## Th(NO<sub>3</sub>)<sub>2</sub>(OH)<sub>2</sub>·2H<sub>2</sub>O (C2/c), electron transport
r2SCAN + SOC results
remark: The electrons are so heavy that they may hop rather than move in bands, which the calculation assumes
S (300 K, doping 1e+18 cm⁻³): -700 μV K⁻¹
S (300 K, doping 1e+19 cm⁻³): -501 μV K⁻¹
S (300 K, doping 1e+20 cm⁻³): -304 μV K⁻¹
S (300 K, doping 1e+21 cm⁻³): -110 μV K⁻¹